{"formula": "Fe2Sb3(10-11)", "sg": "R-3c", "case": "10.4 Å slab", "xc": "SCAN+rVV10", "magnetic moment [μB/atom]": 0.8}
{"formula": "Ni2PdCoFe4(100)", "sg": "I4mm", "case": "9.0 Å slab", "xc": "PET-OMat-S (machine-learned potential)", "surface energy [J/m2]": 2.2}
{"formula": "CoScP(010)", "sg": "Pnma", "case": "7.4 Å slab", "xc": "HISS", "electron affinity [eV]": 3.5}
{"formula": "V2UO6", "sg": "P-31m", "xc": "LDA+U", "remark": "doubtful", "density of states within about 0.2 eV of the Fermi level [states/eV per atom]": 0.542, "spin polarisation near the Fermi level [%]": 99.56}
{"formula": "Co4YBaP4(101)", "sg": "P4/mmm", "case": "10.6 Å slab", "xc": "PET-OMat-S (machine-learned potential)", "surface energy [J/m2]": 1.0}
{"formula": "AlSc6N7", "sg": "C2/m", "case": "V_N^{×} defect (site 3 of 4), 42-atom simulation cell", "xc": "DFT (r2SCAN)", "calculated widest gap near the Fermi level [eV]": 0.774, "calculated gap between filled and empty levels [eV]": 0.000}
{"formula": "Nb3Ir", "sg": "Pm-3n", "case": "Mg substituting for Ir, 1 in 8", "xc": "DFT (r2SCAN)", "substitution energy [eV]": 3.1}
{"formula": "Cd3Zn5Hg2S2Te8", "sg": "P1", "xc": "GAM", "volume [Å³/atom]": 32}